First-principles data

r2SCAN run on Sc2PdCu2 (space group I4/mmm) finished: volume = 16.1 Å³/atom
MACE-MPA-0 (machine-learned potential) run on GdZn2Al2 (space group Fmmm) finished: volume = 18.9 Å³/atom
MACE-MPA-0+D3(BJ) (machine-learned potential) run on InGaSe2 (space group C2/m) finished: volume = 27.7 Å³/atom
PBEsol run on Ca8As4BrClI2 (space group P2/m) (remark: doubtful: it relaxed to a cell whose proportions differ from the given one's by over 8%) finished: volume = 28.2 Å³/atom